Computed values

PCl3 (Pnma); derived from HSE06, and from the study of self-trapping (r2SCAN+rVV10, with the carrier's self-interaction removed), with any spin-orbit correction; theoretical energy gap, corrected for any spin-orbit coupling, minus the depth of the self-trapped hole (STH) state measured from the VBM: 3.50 eV
Zn4O(SeO4)3 (#219); derived from HSE06, and from the study of self-trapping (r2SCAN, with the carrier's self-interaction removed), with any spin-orbit correction; theoretical energy gap, corrected for any spin-orbit coupling, minus the depth of the self-trapped hole (STH) state measured from the VBM: 2.65 eV
RaGe4O9 (Pna21); derived from HSE06, and from the study of self-trapping (r2SCAN, with the carrier's self-interaction removed), with any spin-orbit correction; theoretical energy gap, corrected for any spin-orbit coupling, minus the depth of the self-trapped hole (STH) state measured from the VBM: 2.29 eV
Mg11Ga18S36 (#1); derived from HSE06, and from the study of self-trapping (r2SCAN, with the carrier's self-interaction removed), with any spin-orbit correction; theoretical energy gap, corrected for any spin-orbit coupling, minus the depth of the self-trapped hole (STH) state measured from the VBM: 1.43 eV
Dy10TiSi9O34 (#8); derived from HSE06, and from the study of self-trapping (r2SCAN, with the carrier's self-interaction removed), with any spin-orbit correction (remark: 4f levels left out); theoretical energy gap, corrected for any spin-orbit coupling, minus the depth of the self-trapped hole (STH) state measured from the VBM: 0.97 eV
Zn5GeF12 (#12); derived from HSE06, and from the study of self-trapping (r2SCAN, with the carrier's self-interaction removed), with any spin-orbit correction; theoretical energy gap, corrected for any spin-orbit coupling, minus the depth of the self-trapped hole (STH) state measured from the VBM: 1.59 eV
ordered K0.75Li0.25MgTeCl (#215); derived from HSE06, and from the study of self-trapping (r2SCAN+rVV10, with the carrier's self-interaction removed), with any spin-orbit correction; theoretical energy gap, corrected for any spin-orbit coupling, minus the depth of the self-trapped hole (STH) state measured from the VBM: 2.08 eV
TlGa5(OH)6F12 (P-1); derived from HSE06, and from the study of self-trapping (r2SCAN, with the carrier's self-interaction removed), with any spin-orbit correction; theoretical energy gap, corrected for any spin-orbit coupling, minus the depth of the self-trapped hole (STH) state measured from the VBM: 1.38 eV
Zn(OH)F (#36); derived from HSE06, and from the study of self-trapping (r2SCAN+rVV10, with the carrier's self-interaction removed), with any spin-orbit correction; theoretical energy gap, corrected for any spin-orbit coupling, minus the depth of the self-trapped hole (STH) state measured from the VBM: 2.98 eV
ordered Cs0.5Rb0.5CO2 (#62); derived from HSE06, and from the study of self-trapping (r2SCAN+rVV10, with the carrier's self-interaction removed), with any spin-orbit correction; theoretical energy gap, corrected for any spin-orbit coupling, minus the depth of the self-trapped hole (STH) state measured from the VBM: 1.67 eV
Na4CuCl5 (#12); derived from HSE06, and from the study of self-trapping (r2SCAN, with the carrier's self-interaction removed), with any spin-orbit correction; theoretical energy gap, corrected for any spin-orbit coupling, minus the depth of the self-trapped hole (STH) state measured from the VBM: 2.33 eV
Rb6Al3H4F11 (P4/mmm); derived from HSE06, and from the study of self-trapping (r2SCAN, with the carrier's self-interaction removed), with any spin-orbit correction; theoretical energy gap, corrected for any spin-orbit coupling, minus the depth of the self-trapped hole (STH) state measured from the VBM: 1.53 eV
Rb17Na6InAl8F48 (#71); derived from HSE06, and from the study of self-trapping (r2SCAN, with the carrier's self-interaction removed), with any spin-orbit correction; theoretical energy gap, corrected for any spin-orbit coupling, minus the depth of the self-trapped hole (STH) state measured from the VBM: 1.89 eV
(NH4)3MgZn4In2F15 (#5); derived from HSE06, and from the study of self-trapping (r2SCAN, with the carrier's self-interaction removed), with any spin-orbit correction; theoretical energy gap, corrected for any spin-orbit coupling, minus the depth of the self-trapped hole (STH) state measured from the VBM: 1.76 eV
GaAs3O9 (Cc); derived from HSE06, and from the study of self-trapping (r2SCAN, with the carrier's self-interaction removed), with any spin-orbit correction; theoretical energy gap, corrected for any spin-orbit coupling, minus the depth of the self-trapped hole (STH) state measured from the VBM: 2.43 eV
NaAgAl2O4 (#7); derived from HSE06, and from the study of self-trapping (r2SCAN+rVV10, with the carrier's self-interaction removed), with any spin-orbit correction; theoretical energy gap, corrected for any spin-orbit coupling, minus the depth of the self-trapped hole (STH) state measured from the VBM: 1.55 eV